Simulation summary

Compound  Symmetry  System  Theory  Remark  Ea of the net-transport (non-tracer) diffusivity of Ca along b at 300 °C [eV]  log₁₀(Db / cm² s⁻¹) for net Ca transport at 100 °C (non-tracer)  log₁₀(Db / cm² s⁻¹) for net Ca transport at 300 °C (non-tracer)  log₁₀(Db / cm² s⁻¹) for net Ca transport at 400 °C (non-tracer)
CaSi  Cmcm  0.2 atomic percent excess silicon  PBEsol + transition-state theory with r2SCAN vibrations  the same calculation in r2SCAN missed its lab check on diffusion in compounds; a lower path may exist  1.34  -22.9  -16.6  -14.9